Simulation summary

Within r²SCAN, Cl bound to the Si vacancy in orthorhombic IrSi in Pnma, No. 62 (Cl next to 6 Ir and 2 Si, including the vacancy's formation, Cl taken from HCl with release of H2, removed Si referred to the pure element) (remark: not checked against measurements) is found to have a solution energy E_sol excluding zero-point energy of 4.71 eV and a solution energy E_sol including zero-point energy of 4.70 eV.